First-principles data

Ti6In6PN2 in C2/m by SOGGA11 (remark: doubtful: it includes the strain energy of another functional's geometry) => heat of formation -0.7 eV per atom
InAlPSb in P3m1, Bi substituting for Sb, 5.56% Bi by r²SCAN+rVV10 => density of states within about 0.4 eV of the Fermi energy 0.071 states/eV per atom
Sr₃Al₂Sn₂ in Immm, (100)-oriented surface, film 6.7 angstroms in thickness by HSE06 hybrid DFT (remark: doubtful: it includes the strain energy of another functional's geometry) => surface energy σ 0.9 J/m²
Co3NiCu2 in P-6m2 by PET-OMat-S (machine-learned potential) => volume 11 Å3/atom
Ta₂WMn in P4/mmm, (110)-oriented surface, film 4.4 angstroms in thickness by GGA-PBEsol => ⟨dNN⟩ 2.510 Å, film thickness t from the outermost nuclear positions 2.127 Å, minimum distance between any two atoms 2.468 Å
Ba₄Pt₄In₂SnPbGe₈ in I4mm by MACE-MPA-0 (machine-learned potential) => bulk modulus 63 GPa
TiNbC in R3m by WC => density of states within about 0.2 eV of the Fermi energy 0.755 states/eV per atom, average Fermi velocity 3.231 10⁵ m/s
Sn₃Ge₃S₄Te₂ in Cm by r2SCAN meta-GGA (remark: doubtful: it includes the strain energy of another functional's geometry) => heat of formation -0.2 eV per atom
Ta₅W₄Al in P4/mmm, (110)-oriented surface, film 4.6 angstroms in thickness by r²SCAN+SOC => density of states within about 0.2 eV of the Fermi energy 1.167 states/eV per atom
MgRh₂Ni in I4̄m2 by r2SCAN meta-GGA => volume 13 Å3/atom
Ni₅Co₂Cu₄ in Cm by r2SCAN meta-GGA (remark: doubtful: it includes the strain energy of another functional's geometry) => ΔE_mix vs. C2/m Ni₅Cu₆ and C2/m Ni₅Co₆ 42.89 meV atom⁻¹
CsGaP in Immm, (100)-oriented surface, film 7.7 angstroms in thickness by r²SCAN+D3(BJ)-ATM+SOC (remark: doubtful: it includes the strain energy of another functional's geometry) => surface energy σ 0.8 J/m²
Sb₄SiS₈ in F4̄3m by r2SCAN meta-GGA => reciprocal of the direction-averaged inverse hole effective mass 0.657 m_e, median energy of optical excitations 4.011 eV
Ir₂Si in Pnma, Cu_Si, 1/8 substitution by r²SCAN+SOC => density of states within about 0.4 eV of the Fermi energy 0.509 states/eV per atom
pyrite-type PdN₂, Be_Pd, 1/8 substitution by r2SCAN meta-GGA => a-axis lattice constant 4.905 Å, average nearest-neighbor distance at the 6-coordinate dopant site 2.035 Å, volumetric strain based on volume per atom -6.980 %
GaAl₃N₄ in I4̄2m, Al_Ga⁰, 40-site supercell, all Δμ = 0 relative to the elemental phases by r2SCAN meta-GGA => formation energy -1.9 eV
MgCdSe₂ in Cm by r2SCAN meta-GGA => volume 28 Å3/atom
Fe₂Ni₇ in P3̄1m, (0001)-oriented surface, film 12.0 angstroms in thickness by GGA-PBEsol => surface energy σ 2.2 J/m²
Au₂Zn₃Sn₂ in P6₃/mmc by HSE03 => density of states within about 0.4 eV of the Fermi energy 0.307 states/eV per atom
Ba2MgF6 in I4/mmm, (100) surface, 6.0 Å film by WC (remark: doubtful: it includes the strain energy of another functional's geometry) => surface energy σ 0.6 J/m²
Tl₂HgSe₂ in Pbam, (010)-oriented surface, film 17.1 angstroms in thickness by rev-vdW-DF2 => valence band maximum below the vacuum level 5.1 eV
Zr₂Co₂Cu in P4/mbm, (101)-oriented surface, film 12.2 angstroms in thickness by HSE12s => density of states within about 0.2 eV of the Fermi energy 0.529 states/eV per atom
YCu4 in I4/mmm, (001) surface, 8.9 Å film by optB86b-vdW (remark: doubtful: it includes the strain energy of another functional's geometry) => surface energy σ 1.4 J/m²
CdHg₂SeTe₂ in Cm, Cdᵢ⁰, supercell of 36 atoms by HSE06 hybrid DFT (remark: doubtful) => cell spin magnetic moment 0.250 μ_B, maximum spin magnetic moment on a single atom 0.081 μ_B